Calculated properties

| crystal | space group | theory | net magnetization [Bohr magnetons per atom] |
|---|---|---|---|
| BrClI₃Rb₅ | No. 107 | r2SCAN+rVV10 | 0.0 |
| Cs2P2S6 | Immm | r2SCAN+rVV10 | 0.0 |
| LaRhSi₃ | No. 107 | r²SCAN | 0.0 |
| Cd₄Fe₂O₇Zn | No. 12 | r2SCAN+U | 0.0 |
| TiCl3 | P-31c | r2SCAN+rVV10 | 0.2 |
| Au₂CuS₂Tl | No. 12 | HSE06 | 0.0 |
| Cl₆CrCsW | No. 5 | r2SCAN+U | 0.0 |
| BaHgPb | No. 164 | r²SCAN | 0.0 |
| B₂MgOTi₂ | No. 65 | PBE | 0.0 |
| KN₂O₆Rb | No. 160 | r²SCAN | 0.0 |
| Mn3GeO6 | R3 | r2SCAN+U | 0.3 |
| Cd₂SSe | No. 156 | HSE06 | 0.0 |